When Nb2O3 (#167) is calculated with GGA-PBEsol, the net spin moment is 0.00 Bohr magnetons per atom.